Computed values

cyclo[CCHCHCHCH] surface species on molybdenum (111) by rev-vdW-DF2 → net adsorbate charge (Bader partitioning of the electron density) -0.97 e, adsorbate-induced work function change, one adsorbate per 1.2 nm² -0.22 eV, highest-frequency harmonic mode of the adsorbate 3148 cm^-1
Ir(MeCp)(chd) adsorbed on Ir(111) precovered with 5.6 NH per nm², 1.61 nm² cell, chd: 1,3-cyclohexadiene by rev-vdW-DF2 (remark: the layer has a lower arrangement that the search missed; the search may have missed a lower arrangement of the layer) → net adsorbate charge (Bader partitioning of the electron density) -0.04 e, ΔΦ (after minus before adsorption) -0.08 eV, highest-frequency harmonic mode of the adsorbate 3149 cm^-1
CH2C(CH2)CH2O on Ru(10-11) by rev-vdW-DF2 → net adsorbate charge (Bader partitioning of the electron density) -0.89 e, adsorbate-induced work function change, one adsorbate per 0.93 nm² -0.89 eV, highest-frequency harmonic mode of the adsorbate 3047 cm^-1
RhCp(CO)2 adsorbed on Rh(111) precovered with 5.1 O per nm², 1.57 nm² cell by rev-vdW-DF2 → net adsorbate charge (Bader partitioning of the electron density) 0.16 e, ΔΦ (after minus before adsorption) -0.87 eV, highest-frequency harmonic mode of the adsorbate 3162 cm^-1
SiMe3(OMe) adsorbed on amorphous SiO2 with 4.1 F per nm², coverage 0.69 per nm², intact by r2SCAN+rVV10 (remark: one small patch, and a learned potential made the glass; the surface is metastable, as it has a lower form) → Bader net charge on the adsorbed molecule or its fragments 0.04 e, vacuum level shift upon adsorption -0.20 eV